## As-site-doped InAs (F-43m) with 5.6×10²⁰ Si atoms per cm³ (3.12% of that sublattice), without spin-orbit coupling, r2SCAN+rVV10 cell size and shape kept as before doping, periodically spaced neutral dopants
TASK on r2SCAN geometries results
remark: not checked against measurements
distance of EF below the VB edge (undoped host, equal number of holes, jellium countercharge): 0.187 eV

## amorphous In-Ga-Zn-O (In:Ga:Zn = 10:1:1), O atom (neighbours In at 2.03 Å (which has 4 O), In at 2.15 Å (5 O), In at 2.36 Å (6 O); 1.37 Å from the defect) at an O vacancy (charge +2; the missing O was bonded to 3 In; nearest metals In at 2.1 Å, In at 2.3 Å, In at 2.5 Å, In at 2.9 Å and In at 3.4 Å)
LAK ΔSCF on r2SCAN geometries results
remark: not checked against measurements; a learned potential made the glass; without the cell's charged background, about 0.2 eV higher per unit of positive charge
oxygen 1s core-level binding energy minus its mean value in the film without defects: 0.32 eV